First-principles data

## amorphous In-Ga-Zn oxide (In:Ga:Zn = 3:2:1), O atom (neighbours In at 2.13 Å (which has 5 O), In at 2.29 Å (5 O), In at 2.32 Å (6 O), In at 2.33 Å (5 O); 2.4 Å from the defect) at an O vacancy (charge 0; the missing O was bonded to 3 In; nearest metals In at 1.9 Å, In at 1.9 Å, In at 2.5 Å, In at 3.0 Å and Ga at 3.4 Å), 1 eV broadening, energy scale calibrated to ZnO's measured peak
LAK with a full core hole on r2SCAN geometries results
remark: not checked against measurements; a learned potential made the glass
O K-edge absorption cross section at the 1st of 4 peaks: 1.16 Mb
O K-edge XANES peak height (absolute cross section, 2nd of 4 peaks): 0.58 Mb
O K-edge NEXAFS cross section at the 3rd of 4 maxima: 0.56 Mb
maximum cross-section of the 4th of 4 peaks in the O K-edge absorption spectrum: 0.56 Mb

## amorphous InGaZnO4 with a low mass density of 5.24 g cm⁻³, O atom (neighbours Zn at 1.93 Å (which has 4 O), Zn at 1.95 Å (4 O), In at 2.10 Å (5 O), Zn at 2.31 Å (4 O)), defect-free quenched configuration #8, spectral broadening 1 eV, measured ZnO peak used as the energy calibration standard
LAK with a full core hole on r2SCAN geometries results
remark: not checked against measurements; a learned potential made the glass
O K-edge absorption cross section at the 1st of 4 peaks: 1.29 Mb
O K-edge XANES peak height (absolute cross section, 2nd of 4 peaks): 0.64 Mb
O K-edge NEXAFS cross section at the 3rd of 4 maxima: 0.55 Mb
maximum cross-section of the 4th of 4 peaks in the O K-edge absorption spectrum: 0.47 Mb

## amorphous In-Ga-O with In:Ga = 1:2, O atom (neighbours Ga at 1.84 Å (which has 4 O), Ga at 1.92 Å (5 O), Ga at 1.98 Å (6 O)), defect-free quenched configuration #4, spectral broadening 1 eV, measured ZnO peak used as the energy calibration standard
LAK with a full core hole on r2SCAN geometries results
remark: not checked against measurements; a learned potential made the glass
O K-edge absorption cross section at the 1st of 3 peaks: 1.26 Mb
O K-edge XANES peak height (absolute cross section, 2nd of 3 peaks): 0.64 Mb
O K-edge NEXAFS cross section at the 3rd of 3 maxima: 0.43 Mb

## amorphous In-Zn-O with In:Zn = 2:1, O atom (neighbours In at 2.09 Å (which has 4 O), In at 2.17 Å (6 O), In at 2.24 Å (6 O), In at 2.31 Å (6 O)), defect-free quenched configuration #1, spectral broadening 1 eV, measured ZnO peak used as the energy calibration standard
r2SCAN with half a core hole results
remark: not checked against measurements; a learned potential made the glass
O K-edge absorption cross section at the 1st of 2 peaks: 0.95 Mb
O K-edge XANES peak height (absolute cross section, 2nd of 2 peaks): 1.08 Mb

## amorphous In-Zn oxide (In:Zn = 1:2), O atom (neighbours Zn at 1.97 Å (which has 4 O), Zn at 2.01 Å (4 O), In at 2.15 Å (6 O), Zn at 2.20 Å (4 O); 3.18 Å from the defect) at an O vacancy (charge 0; the missing O was bonded to 2 In and 2 Zn; nearest metals In at 1.7 Å, Zn at 2.1 Å, Zn at 2.4 Å, In at 2.6 Å and Zn at 3.2 Å), 1 eV broadening, energy scale calibrated to ZnO's measured peak
r2SCAN with a full core hole results
remark: not checked against measurements; a learned potential made the glass; it may ionize in a larger cell
O K-edge absorption cross section at the 1st of 4 peaks: 0.99 Mb
O K-edge XANES peak height (absolute cross section, 2nd of 4 peaks): 0.65 Mb
O K-edge NEXAFS cross section at the 3rd of 4 maxima: 0.82 Mb
maximum cross-section of the 4th of 4 peaks in the O K-edge absorption spectrum: 0.44 Mb

## amorphous InGaZnO_x (In/Ga/Zn molar ratio 2/1/3), O atom (neighbours Zn at 2.04 Å (which has 4 O), Ga at 2.06 Å (5 O), In at 2.08 Å (6 O), Zn at 2.13 Å (5 O)), defect-free quenched configuration #6, spectral broadening 1 eV, measured ZnO peak used as the energy calibration standard
r2SCAN with half a core hole results
remark: not checked against measurements; a learned potential made the glass
O K-edge absorption cross section at the 1st of 2 peaks: 1.13 Mb
O K-edge XANES peak height (absolute cross section, 2nd of 2 peaks): 1.27 Mb

## amorphous Ga-Zn-O with Ga:Zn = 1:1, O atom (neighbours Ga at 1.84 Å (which has 5 O), Ga at 1.88 Å (4 O), Zn at 1.96 Å (4 O)), defect-free quenched configuration #3, spectral broadening 1 eV, measured ZnO peak used as the energy calibration standard
r2SCAN with a full core hole results
remark: not checked against measurements; a learned potential made the glass
O K-edge absorption cross section at the 1st of 4 peaks: 0.69 Mb
O K-edge XANES peak height (absolute cross section, 2nd of 4 peaks): 0.99 Mb
O K-edge NEXAFS cross section at the 3rd of 4 maxima: 0.75 Mb
maximum cross-section of the 4th of 4 peaks in the O K-edge absorption spectrum: 0.36 Mb

## amorphous In-Ga-O with In:Ga = 1:5, O atom (neighbours Ga at 1.85 Å (which has 4 O), Ga at 1.90 Å (5 O), In at 2.10 Å (6 O); 2.37 Å from the defect) at an O vacancy (charge +2; the missing O was bonded to 1 In and 2 Ga; nearest metals In at 2.3 Å, Ga at 2.5 Å, Ga at 2.9 Å, Ga at 3.1 Å and Ga at 3.3 Å), 1 eV smearing, energy calibration from the experimental ZnO peak position
LAK with a full core hole on r2SCAN geometries results
remark: not checked against measurements; a learned potential made the glass; includes a lasting rearrangement of the glass
O K-edge absorption cross section at the 1st of 5 peaks: 0.81 Mb
O K-edge XANES peak height (absolute cross section, 2nd of 5 peaks): 0.79 Mb
O K-edge NEXAFS cross section at the 3rd of 5 maxima: 0.81 Mb
maximum cross-section of the 4th of 5 peaks in the O K-edge absorption spectrum: 0.63 Mb
maximum cross-section of the 5th of 5 peaks in the O K-edge absorption spectrum: 0.56 Mb